Computed values

When tetragonal AcNiSi (P4/nmm, No. 129) is calculated with r2SCAN+rVV10, the theoretical E<sub>gap</sub> is 0.00 eV.

We ran PBEsol on ErZrRu2 (P4/mmm) (remark: 4f moments left out) and found that its total magnetic moment per atom is 0.00 μB/atom.

When orthorhombic Li<sub>2</sub>MgCl<sub>4</sub> (Cmmm, No. 65) is calculated with r2SCAN, the E<sub>ST</sub>(h⁺) is 0.95 eV and the depth of the hole polaron level is 2.65 eV.

When TiC on 2.1 nm HfO2 and 0.5 nm SiO2, cap plane with 1 Sc and 2 Zr, oxygen plane with 3 vacant, contact plane with 4 vacant, second plane with 3 N and 1 O is calculated with PBE, the V<sub>th</sub> is 0.679 V, the log₁₀ of the gate dielectric leakage is -6.52 A/cm², the channel sheet density N<sub>s</sub> is 0.627 10¹²/cm², the effective work function (EWF) is 4.88 eV and the work of separation per unit area is 9.06 J/m^2.

We ran r2SCAN on the (10-12) facet of hexagonal BaPdP (P6<sub>3</sub>/mmc, No. 194) and found that its surface energy is 0.71 J/m^2.

When the (10-11) surface of La3CuHfS7 (P63) is calculated with r2SCAN, the surface energy is 0.55 J/m^2.

We ran r2SCAN+D4 on trigonal ScGaS<sub>3</sub> (P-3m1, No. 164) and found that its D<sub>calc</sub> is 3.22 g/cm^3 and its signed distance to the hull of all other phases (positive above) is 38 meV per atom.

We ran r2SCAN on MoSi2-type HfPd<sub>2</sub> and found that its D<sub>calc</sub> is 12.87 g/cm^3, its signed distance to the hull of all other phases (positive above) is 9 meV per atom, its cohesive energy (E<sub>coh</sub>) is 5.67 eV atom⁻¹ and its total density of states (TDOS) at E<sub>F</sub> is 0.58 per eV per atom.